First-principles data

| Formula | Space group | System | experiment | Theory | Remark | Electron band mass [m0] |
|---|---|---|---|---|---|---|
| Ga2BaO4 | Cc, no. 9 | - | - | PBE | - | 0.36 |
| Ti2SrBaO6 | P4/mmm, no. 123 | -0.75% biaxial strain in the (001) plane | - | LDA | - | 0.52 |
| cassiterite (SnO2) | - | - | electron mass = 0.3 m_e (density-of-states) | LDA | - | 0.21 |
| SiO2 | Ima2 | - | SiO2 (amorphous): electron mass = 0.5 m_e (film, tunnelling effective mass, thermally grown thin oxide, Fowler-Nordheim tunnelling) | GLLB-SC | - | 0.66 |
| ZrAl2BaO6 | Imm2, no. 44 | - | - | PBEsol | - | 1.50 |
| Ti2Si3C5 | P3m1 | +1% uniaxial strain along [0001] | - | PBE | doubtful | 0.97 |
| AlGaN2 | P3m1, no. 156 | +2.4% biaxial strain in the (0001) plane, other dimensions held | - | PBEsol | - | 0.22 |
| NaBiZr2O6 | Pmm2 | - | - | PBEsol | - | 0.50 |
| K4NaAgCl6 | Cmmm | +3.38% shear strain between [010] and [001] | - | revPBE+D3(BJ) | - | 0.54 |
| Ga2InN3 | Cm, no. 8 | - | - | GLLB-SC | - | 0.12 |
| MoW2Se6 | - | sheet, on the lattice of W2MoS6 | - | PBEsol | doubtful | 0.51 |
| TiCaO3 | Pm-3m, no. 221 | on the lattice of CaSnO3 | - | PBE | - | 0.65 |
| AgLiF2 | R-3m, no. 166 | - | - | RPBE | - | 1.05 |
| Zn3MgO4 | R3m, no. 160 | +3% uniaxial strain along [1-100], other dimensions held | - | PBEsol | - | 0.17 |
| PF5 | P63/mmc, no. 194 | - | - | PBEsol+D3(BJ) | - | 0.88 |
| SnSi2O6 | C222, no. 21 | +3% biaxial strain in the (100) plane | - | r2SCAN | - | 0.61 |
| MgZn4S4Se | R3m | - | - | PBEsol | - | 0.17 |
| 2H-WSe2 | - | - | - | PBE+D3(BJ) | - | 0.45 |
| Sc2SeTe2 | - | sheet, -1.2% uniaxial strain in its plane, at right angles to a shortest lattice vector | - | GLLB-SC | doubtful | 0.47 |
| Zn3CdF8 | C2/m, no. 12 | - | - | GLLB-SC | - | 0.50 |
| Pb6SeS2Te3 | P31m | - | - | r2SCAN | - | 0.59 |
| La2ReO5 | P4/n | - | - | r²SCAN+D3(BJ) | - | 1.17 |
| Al8P3As5 | Pm, no. 6 | -3.6% uniaxial strain along [001], other dimensions held | - | PBEsol | - | 0.31 |
| MoWO4 | P-6m2, no. 187 | -3% biaxial strain in the (0001) plane, other dimensions held | - | MS2 | - | 0.65 |
| PbSi7C8 | P3m1 | - | - | r2SCAN | - | 0.41 |
| AlGaO3 | R3m, no. 160 | +1.6% biaxial strain in the (11-20) plane | - | TASK | - | 0.35 |
| K2SeBr6 | Fm-3m, no. 225 | +2% uniaxial strain along [111], other dimensions held | - | GLLB-SC | doubtful | 0.42 |
| HfSi3O8 | C2/m, no. 12 | - | - | PBEsol | - | 0.85 |
| Sc2In2BN5 | R3m | - | - | revPBE | - | 0.36 |
| Si3Ge3N8 | R3, no. 146 | +4.5% uniaxial strain along [0001], other dimensions held | - | PBE+D3(BJ) | - | 0.30 |
| SnCs2Cl6 | I4/mmm, no. 139 | - | - | PBE | - | 0.68 |
| ScLuSi2O7 | C2, no. 5 | +3.6% biaxial strain in the (100) plane | - | PBE | - | 2.69 |